First-principles data

| Formula | Space group | System | Theory | Remark | Result |
|---|---|---|---|---|---|
| a-SiO2 slab with 4.1 surface OH per nm² | - | reaction O-H* + RuO4 → O-RuO3(OH)* at a full inhibitor layer of trimethoxy(phenyl)silane (bound by SiPh(OMe)3 + H* → SiC8H11O2* + CH4O; 2.1 per nm²), less one molecule per cell,, 1.45 nm² cell, gas at 10 Pa | transition-state theory on rev-vdW-DF2//r²SCAN+rVV10 | not checked against measurements; a lower path may exist; one patch of a glass that a learned potential made; the product can fall back, so it assumes a further step that takes 1 s; the reference layer relaxed to a lower form; the slab has a lower form; with estimated vibrations | log10 of the net rate per site in s⁻¹, ignoring competing reactions (150 °C) -24.2; log10 of the net rate per site in s⁻¹, ignoring competing reactions (250 °C) -21.9; log10 of the net rate per site in s⁻¹, ignoring competing reactions (350 °C) -20.3 |
| sapphire (aluminum(III) oxide) | - | Si_Al–C_Al, charge +2, atom: O with 1 C at 1.30 Å and 1 Al at 2.02 Å, 1.3 Å from the defect | HSE06 ΔSCF on r²SCAN geometries | such values missed their lab check | core-level O 1s binding-energy shift (relative to the perfect crystal) 3.18 eV |
| reaction RuCp2(g) + 20 N2O(g) → Ru(s) + 10 CO2(g) + 5 H2(g) + 20 N2(g) | - | - | optB88-vdW//rev-vdW-DF2 | this method missed its lab check, putting depositions too far uphill | electronic reaction energy -48.21 eV; reaction free energy with each gas at 1 bar (200 °C) -59.42 eV; reaction free energy with each gas at 1 bar (300 °C) -61.40 eV; reaction free energy with each gas at 1 bar (400 °C) -63.43 eV |
| a-HfO2 slab with 6.7 surface OH per nm² | - | reaction O-H* + Hf(OtBu)4 → O-Hf(OtBu)3* + tBuOH (Hf(OtBu)4 = tetrakis(tert-butoxo)hafnium) at a full inhibitor layer of butanethiol (bound by BuSH + OH* → C4H9S* + H2O; 3.3 per nm²), less one molecule per cell,, 1.19 nm² cell | r²SCAN+rVV10 | not checked against measurements; an unconfirmed saddle; crowded by its periodic images; one patch of a glass that a learned potential made | activation barrier (from the adsorbed state) 0.32 eV |
| amorphous InGaZnO4 (cooled at 270 K/ps) | - | Zn atom (bonded to 4 O at 1.93 to 2.01 Å), defect-free, quenched sample 8 | LAK on r²SCAN geometries | such values missed their lab check; a learned potential made the glass | quadrupole coupling C_Q of ⁶⁷Zn 23.5 MHz |
| a-Si3N4 with 4.3 NH2/nm² and 4.3 NH/nm² | - | reaction N-H* + SnCl4 → N-SnCl3* + HCl, 1.16 nm² cell | rev-vdW-DF2//r²SCAN+rVV10 | not checked against measurements; its edge-sharing tetrahedra may be unusually reactive; one patch of a glass that a learned potential made; the slab has a lower form | reaction energy (from the separated reactants to the adsorbed products) -0.69 eV; reaction energy (from the separated reactants to the separated products) -0.30 eV; desorption energy of the gaseous product 0.39 eV |
| As2Se3 (diarsenic triselenide) | C2/m, no. 12 | point defect Ta_i | DD-RSH-CAM | a lower state may be missing; a further charge may be stable; this method missed its lab check | lowest stable charge -1 e |
| Si(100)-(2×1), with one H on each dimer atom | - | reaction Si-H* + Ru(PhEt)(Et-chd) → Si-Ru(PhEt)(Et-chd·H)* (Ru(PhEt)(Et-chd) = (1-ethyl-1,4-cyclohexadiene)(ethylbenzene)ruthenium), 1.18 nm² cell | optB88-vdW//r²SCAN+rVV10 | not checked against measurements | reaction energy (from the separated reactants to the adsorbed products, with the surface annealed) -1.06 eV |
| Cu–Se pair (neutral atoms, isolated) | - | lowest electronic state found, head-on collision, by centre-of-mass energy | scalar-relativistic CCSD(T) | not checked against measurements | distance of closest approach (at 1 eV) 1.669 Å; distance of closest approach (at 3 eV) 1.592 Å; distance of closest approach (at 10 eV) 1.436 Å; distance of closest approach (at 30 eV) 1.237 Å; distance of closest approach (at 100 eV) 0.996 Å |
| N(CH3)3* → CH3N(CH2)CH3* + H* on Rh(111) | - | - | r²SCAN+rVV10//rev-vdW-DF2 | not checked against measurements; the slab's lower magnetic state isn't used | reaction energy (each species adsorbed separately) -0.23 eV |
| Mo (110), bare | - | reaction tBuCOOH → C5H9O* + O* + H* (in which further bonds part too; tBuCOOH = pivalic acid), 1.12 nm² cell, gas at 10 Pa | transition-state theory on rev-vdW-DF2//r²SCAN+rVV10 | this method missed its lab check on sticking probabilities | Arrhenius activation energy of the reaction from the adsorbed state (250 °C) 0.29 eV; log10 of the rate constant of the reaction from the adsorbed state in s⁻¹ (250 °C) 10.3; log10 of the reaction probability per collision (250 °C) 0.0 |
| bare Ag(111) | - | ordered monolayer of the thiol C4H10S (R-SH → RS* + ½ H2, R = butyl), 3.97 molecules per nm², 2 per cell | rev-vdW-DF2 | not checked against measurements; without the metal adatoms that real thiolates bind | reaction energy per molecule (from the uncoated surface and the gas, negative if favourable) -0.98 eV; reaction energy per area (from the uncoated surface and the gas, negative if favourable) -3.9 eV/nm² |
| wurtzite AlN alloyed with Sc at 50% of the cation sites | - | stress-free, one quasi-random Al24Sc24N48 cell, single domain | r²SCAN | - | elastic constant C11 285 GPa; elastic constant C12 159 GPa; elastic constant C13 138 GPa; elastic constant C33 130 GPa; elastic constant C44 113 GPa |
| the Al vacancy on fcc Al(311) | - | ideal cut | PBEsol + transition-state theory with r²SCAN vibrations | the same calculation in r2SCAN missed its lab check on pure metals' adatoms | log10 of the defect's own diffusion coefficient in cm²/s at 300 °C (across [0-11]) -7.0; log10 of the surface mass-transport diffusivity δD in cm³/s at 100 °C (across [0-11]) -21.9; log10 of the surface mass-transport diffusivity δD in cm³/s at 300 °C (across [0-11]) -17.1; log10 of the surface mass-transport diffusivity δD in cm³/s at 400 °C (across [0-11]) -15.7 |
| Pca21-phase Hf0.5Zr0.5O2 with silicon on 6.25% of its cation sites and charge-uncompensated vacancies on 3.12% of its O sites | - | stress-free, one quasi-random Hf15Zr15Si2O62 cell, single domain, axis 1 the long one and 3 along the polarization as counted from fluorite | r²SCAN+rVV10 | not checked against measurements; the polar phase is strongly distorted; uncertain, as one strain is very soft; functionals disagree widely | piezoelectric constant d33 -3.7 pm/V |
| reaction Al(CH3CH(CH2)CH3)3I* → Al(CH3CH(CH2)CH3)2I* + CH3CH(CH2)CH3* on Al-terminated γ-TiAl(110) | - | - | r²SCAN+rVV10//rev-vdW-DF2 | this method puts whole depositions too far uphill; the slab's lower magnetic state isn't used | reaction energy (each species adsorbed separately) -0.34 eV |
| gas-phase electron-impact dissociative ionization e + CH3Br → CH3⁺ + Br + 2e | - | - | ωB97M-V//ωB97X-D3(BJ) | - | thermochemical threshold energy at 0 K 12.64 eV |
| one Ru atom coadsorbed with 0.25 monolayer of S on Cu(111) | - | - | GGA-PBEsol | the same calculation in r2SCAN+rVV10 missed its lab check on metal adatoms; functionals disagree on its spin; the added element's arrangement is assumed | adsorption energy from the free atom (negative if bound) -6.214 eV |